r2SCAN+SOC run on Al1 Cu2 Sc4 Zn1 (R-3m) finished: D(E) averaged from about 0.4 eV below to about 0.4 eV above EF = 0.736 states/eV per atom
r2SCAN run on TaNb (R-3m) finished: D(E) averaged from about 0.4 eV below to about 0.4 eV above EF = 0.882 states/eV per atom
PBEsol run on Ge1 Si1 Ta1 V2 Zr1 (Pm), m/n superlattice, m = 2, n = 2 finished: D(E) averaged from about 0.4 eV below to about 0.4 eV above EF = 0.499 states/eV per atom
r2SCAN-L run on Se2 Ta1 (R-3m) finished: D(E) averaged from about 0.4 eV below to about 0.4 eV above EF = 0.491 states/eV per atom
r2SCAN run on Ga2SnBi2 (I4/mmm) finished: D(E) averaged from about 0.4 eV below to about 0.4 eV above EF = 0.463 states/eV per atom
r2SCAN+D3(BJ)-ATM run on Au2 In1 Sn1 (P-6m2), m/n superlattice, m = 3, n = 3 finished: D(E) averaged from about 0.4 eV below to about 0.4 eV above EF = 0.336 states/eV per atom
TM run on Co2 Ni3 Pt1 (Amm2) finished: D(E) averaged from about 0.4 eV below to about 0.4 eV above EF = 1.153 states/eV per atom, spin polarization near EF = -68.82 %, largest on-site spin moment = 1.859 μ_B
HSEsol run on Al1 Co2 Si2 (P-3m1) finished: D(E) averaged from about 0.4 eV below to about 0.4 eV above EF = 0.231 states/eV per atom
r2SCAN run on Cd3 Co2 Mg4 Zn3 (R-3m), m/n superlattice, m = 2, n = 2 finished: D(E) averaged from about 0.4 eV below to about 0.4 eV above EF = 0.434 states/eV per atom, spin polarization near EF = -45.04 %
HSE06 run on W4RuRhAg2 (P4/mmm), 1 + 1 superlattice finished: D(E) averaged from about 0.4 eV below to about 0.4 eV above EF = 0.516 states/eV per atom
HSE06 run on Ba1 Cu1 In1 Mg2 (I4mm) finished: D(E) averaged from about 0.4 eV below to about 0.4 eV above EF = 0.598 states/eV per atom
HSE06 run on Ir5 Pd5 Ta2 (P2/m), m/n superlattice, m = 1, n = 1 finished: D(E) averaged from about 0.4 eV below to about 0.4 eV above EF = 0.540 states/eV per atom
r2SCAN run on Cu1 Ir2 Zr1 (P4/mmm) (remark: doubtful: the average over energy may be far from the value at the Fermi level itself, and can even change the other way) finished: D(E) averaged from about 0.4 eV below to about 0.4 eV above EF = 0.706 states/eV per atom
PBEsol run on Ti2Pd2SiGe (Pmn21) (remark: doubtful: the average over energy may be far from the value at the Fermi level itself, and can even change the other way) finished: D(E) averaged from about 0.4 eV below to about 0.4 eV above EF = 0.459 states/eV per atom
PBEsol run on N1 Zr3 (R-3c) finished: D(E) averaged from about 0.4 eV below to about 0.4 eV above EF = 0.794 states/eV per atom
LDA run on L21 TaNi₂Al finished: D(E) averaged from about 0.4 eV below to about 0.4 eV above EF = 0.595 states/eV per atom